a shorted capacitor of tetragonal (P4mm) PbTiO3 (001) between SrO-ended SrRuO3(001) electrodes, 17 cation planes thick, ending in TiO2, cubic perovskite SrRuO3 strained to fit the film, abrupt single-domain model, with Nb in place of all the outermost cations at its top interface, polarized away from the top interface, at the interface that the polarization points away from / r2SCAN+rVV10 (remark: not checked against measurements) / areal density of contacts from the film's Nb to the electrode's O 6.6 per nm² / shortest length of contacts from the film's Nb to the electrode's O 2.04 Å / mean length of contacts from the film's Nb to the electrode's O 2.04 Å / areal density of contacts from the film's O to the electrode's Sr 26.6 per nm² / shortest length of contacts from the film's O to the electrode's Sr 2.82 Å / mean length of contacts from the film's O to the electrode's Sr 2.82 Å